Calculated properties

r2SCAN with HSE06 band edges predicts that N(i) in baddeleyite-type hafnium oxide (remark: a lower state may be missing; the host's gap may be too narrow) has a (3+/2+) defect level above the top of the valence band of 0.81 eV, a (3+/2+) defect level below the bottom of the conduction band of 4.88 eV, a (2+/+) defect level above the top of the valence band of 1.81 eV and a (2+/+) defect level below the bottom of the conduction band of 3.88 eV.

DD-r2SCAN gives B(Si)-H(i) in 4H-silicon carbide (lowest formation energy configuration for each q) (remark: not checked against measurements) an acceptor ionization energy (0/-) of 3.20 eV, a pressure derivative of the (0/-1) level position above the valence-band maximum of 6 meV/GPa and a pressure coefficient of E_C − ε(0/-1) of -3 meV/GPa.

dielectric-dependent range-separated hybrid r2SCAN gives Ge-for-S substitution in a freestanding 2H-phase MoS2 monolayer (remark: such values missed their lab check) a (-/2-) defect level above the top of the valence band of 2.60 eV, a (-/2-) defect level below the bottom of the conduction band of 0.16 eV and an absolute (-1/-2) transition level (vacuum level = 0) of -4.06 eV.